Computed values

Within r2SCAN+rVV10 (on a learned potential's structures, which DFT didn't relax again where its forces were small, with any size correction from that potential's own relaxations), VSb2I2 (P-3m1) (ion: I, by: vacancy, directions: 1) is found to have an E_m(V_I) along the lowest-barrier path of 1.25 eV. I6 Sn1 V2 (P-31m) was studied in r2SCAN+rVV10 (on a learned potential's structures, which DFT didn't relax again where its forces were small, with any size correction from that potential's own relaxations), where its E_m(V_I) along the lowest-barrier path equals 0.87 eV.